DFT results

SrRu₂GeP (space group I4mm, No. 107) was studied in r2SCAN, where its ΔHf equals -0.81 eV/atom.